ωB97M-V/C-PCM//B3LYP-D4 predicts that the aqueous cleavage of the Mo-O bond of MoO2(OH)-OMoO2OH (a cluster model of MoO3) by HCl (3 further explicit waters, etchant at 1 mol/L, its parts already together, a path on which the metal first binds the new group) (remark: this method missed its lab check; the metal has fewer neighbors than in many solids, so may react far more easily than its film; the metal may hold too few waters; ωB97M-V's barriers on metals are below measured ones; forms with a further bridge, which can be much lower, were left out) has a Gibbs free energy of activation ΔG‡ at 25 °C for the greatest climb from the reactants or any previously reached minimum of 30.6 kJ mol⁻¹ and a log10 of the per-bond transition state theory rate in s⁻¹ at 25 °C with 1 M preformed etchant complex of 7.4.
detailed balance with unit sticking on RPBE//rev-vdW-DF2 predicts that NO on Si-terminated HfSi(210) (b < c < a setting) (remark: the same calculation in rev-vdW-DF2 missed its lab check on binding energies) has a log10 of the thermal desorption rate constant k_des in s⁻¹ at 200 °C of -9.1, a log10 of the thermal desorption rate constant k_des in s⁻¹ at 300 °C of -4.6 and a log10 of the thermal desorption rate constant k_des in s⁻¹ at 400 °C of -1.4.
HSE06 on r²SCAN geometries gives an In atom (neighbours O at 2.16, 2.17, 2.22 and 2.23 Å; nearest metal Ga at 3.14 Å; 4.79 Å from the defect) with the most spin in its sphere at an O vacancy holding one H (charge 0; as H on metal; the missing O was bonded to 1 In and 2 Ga; nearest metals Ga at 1.9 Å, In at 2.2 Å, Ga at 2.3 Å, Ga at 3.1 Å and Ga at 3.5 Å) in amorphous In-Ga-O with In:Ga = 1:5 (remark: not checked against measurements; a learned potential made the glass; this method's Ga and In couplings were 30 to 70% too small in two measured radicals; the isotropic part lacks core polarization; this form is never the stable one in HSE06) an isotropic hyperfine constant A_iso of ¹¹⁵In of 3884 MHz, a ¹¹⁵In hyperfine coupling tensor principal component (smallest in magnitude) of 3803 MHz, a ¹¹⁵In hyperfine interaction along the principal axis of second-strongest coupling of 3804 MHz and a ¹¹⁵In hyperfine coupling tensor principal component (largest in magnitude) of 4044 MHz.
PBEsol on HSE06 geometries gives the (Ge_{Zr}–Mg_{Zr}) defect complex in monoclinic zirconium(IV) oxide (No. 14) (charge -1, spin 1/2, about C1 symmetry, nucleus: Zr with 7 O at 2.01 to 2.33 Å, 2.16 Å from the atom with the most spin) (remark: this charge is never the stable one; the isotropic part lacks core polarization) a ⁹¹Zr anisotropic hyperfine coupling constant b (A∥ = a + 2b) of -0.67 MHz.
BEEF-vdW on rev-vdW-DF2 geometries predicts that an ordered monolayer of the carboxylic acid C5H10O2 (R-COOH → RCOO* + H*, R = butyl, H* on a surface anion) on bare (010) facet of the β polymorph of Ga₂O₃ (coverage 2.91 molecules nm⁻², 2 per surface cell) (remark: not checked against measurements; the uncoated surface has a lower, rebuilt form) has a grafting energy per molecule from the vapour onto the ungrafted surface (favourable when negative) of -2.50 eV.
optB88-vdW//rev-vdW-DF2 predicts that bond cleavage in adsorbed CH₃CH₂CH₂ yielding CH₃CHCH₂* + H* on the Mo/Si termination of tetragonal MoSi₂(110) (remark: the same calculation in rev-vdW-DF2 missed its lab check) has a reaction barrier measured from the adsorbed reactant of 1.02 eV.
PBEsol on rescaled r²SCAN geometries predicts that an excess boron atom in a-Ti₃₇Al₂₇C₃₆ (average over simulation cells, zero-point energy not included) (remark: not checked against measurements; a most stable site has a host atom moved to another place, and a lower one may have been missed; for H in metallic glasses such barriers are mostly above the measured ones; a learned potential made the glass) has an activation energy for diffusion Q_d of 2.44 eV.
HSE predicts that substitutional Nb on the In site in freestanding InSe monolayer (remark: such values missed their lab check) has a donor level (0/1+) above E_v of 0.72 eV, a donor level (0/1+) below E_c of 1.55 eV, a position of the +1/0 defect transition level relative to E_vac of -5.72 eV, an acceptor level (1-/0) above E_v of 2.44 eV, an acceptor level (1-/0) below E_c of -0.17 eV and a position of the 0/-1 defect transition level relative to E_vac of -3.99 eV.
HSE06 on r²SCAN+rVV10 geometries gives co-substituted antipolar Pbca-ZrO₂ with La at a cation fraction of 6.25% and Cl at an anion fraction of 3.12% (fully relaxed, single Zr₃₀La₂O₆₂Cl₂ SQS) (remark: not checked against measurements) a total energy difference with respect to the polar Pca2_1 polymorph of -8.8 meV per formula unit.
r²SCAN ΔSCF on r²SCAN+rVV10 geometries gives a V atom (in Cl2H2NV; bonded to N and 2 Cl, and to O of the surface) of the adsorbed product of the step O-VCl3* + NH3 → O-VCl2(NH2)* + HCl (earlier: VCl4 binds at O-H and loses Cl as HCl) on α-cristobalite SiO₂(101) surface with 4.9 single silanol groups per nm² (adsorption density 0.61 nm⁻²) (remark: not checked against measurements; the product may have lower forms; about the mean of a spin-split line; less sure for a transition metal in a compound) an initial-state contribution to the V 2p3/2 core-level shift relative to V bonded to O and 3 Cl in gaseous VOCl₃ of -1.54 eV.
optB86b-vdW on r²SCAN geometries gives rhenium hopping between interstitial positions in dititanium nitride (Ti₂N) (No. 136) (remark: not checked against measurements; a lower, disordered structure isn't counted) a migration barrier E_m (∥ [001]) of 0.14 eV, an E_m (3D) of 0.65 eV and a solution energy at the highest saddle point, relative to bulk Re of 5.91 eV.
DFT-LDA gives HfO₂:Gd (Pca2₁, 6.25% cation-site substitution, 1.56% of O sites vacant for charge balance) (epitaxial constraint: polar phase (111), biaxial strain -1%, orientation of lowest energy for this phase, 1 SQS, Hf₃₀Gd₂O₆₃) (remark: not checked against measurements; 4f levels left out) a theoretical band gap (counting any defect levels) of 3.32 eV.
PBEsol + non-self-consistent spin-orbit coupling on rescaled r²SCAN geometries predicts that a freestanding 4.02-nm-thick (0001)-oriented thin film of rhenium (Re) (No. 194) (18-monolayer film, J ∥ [11̄00], 300 K) (remark: not checked against measurements; a lower magnetic state may have been missed) has a ballistic conductance per unit width of 49.0 G₀/nm, an area-specific ballistic conductance G_bal/A of 0.948 ×10¹⁵ S/m², a conductance per unit cross section relative to bulk in the ballistic limit of 0.973 and a conductivity normalised by its bulk value at the same constant τ of 0.959.
BEEF-vdW on rev-vdW-DF2 geometries gives an ordered monolayer of the alkyne C8H6 (R-C≡CH → RCC* + ½ H2, R = phenyl) on bare TiN(100) (remark: this kind of calculation missed its lab check) a surface coverage that minimizes the energy per molecule (out of 3.2, 3.74 and 4.48) of 4.48 molecules/nm².
HSE06 on r²SCAN geometries gives an O atom (bonded to 3 In and 1 Zn; 2.64 Å from the defect) at an O vacancy (charge 0; the missing O was bonded to 2 In and 2 Zn; nearest metals Zn at 1.4 Å, Zn at 1.5 Å, In at 2.4 Å, In at 2.6 Å and Zn at 3.6 Å) in amorphous 3:1:1 indium-gallium-zinc oxide (remark: such values missed their lab check; a learned potential made the glass) a ¹⁷O quadrupolar coupling constant C_Q of 2.74 MHz.
r²SCAN gives zirconium at the Σ27 (115)[11̄0] symmetric tilt boundary in face-centered cubic copper (1.00 nm² per solute atom) (remark: this method missed its lab check) a segregation energy at the preferred site with respect to the substitutional position in bulk Cu (negative = exothermic) of -0.92 eV.